{"formula": "clean (001)-oriented C54 TiSi2 surface", "case": "surface Ti atom (bonded to 7 Si, and to N of the adsorbate; level with the adsorbate-free surface's top heavy atom) beside intact adsorbed N2O, adsorbed at a surface density of 0.64 × 10¹⁴ per cm²", "xc": "RPBE ΔSCF on r2SCAN+rVV10 geometries", "remark": "its lab check passed, but had no case like this; the thin slab distorts; the surface is metastable, as it has a lower form; at best metastable, as a reacted form is lower", "Ti 2p3/2 binding energy shift relative to the substrate peak [eV]": 0.50}
{"formula": "clean TiN(100) surface", "case": "surface Ti atom (bonded to 5 N, and to O of the adsorbate; level with the adsorbate-free surface's top heavy atom; one of 2 alike) beside reacted EtCOOH (split into C3H5O2 (on Ti) and H (on Ti)), adsorbed at a surface density of 0.86 × 10¹⁴ per cm²", "xc": "RPBE ΔSCF on r2SCAN+rVV10 geometries", "remark": "its lab check passed, but had no case like this; other products may be lower", "Ti 2p3/2 binding energy shift relative to the substrate peak [eV]": 0.34}